* Ba₂Ag₂Cu₂Se₃S in Cm, #8: DFT (PBEsol) enthalpy of formation -0.86 eV/atom
* La₂Cu₂AsP in C2/m, #12: PET-OMat-S (machine-learned potential) bulk modulus 90 GPa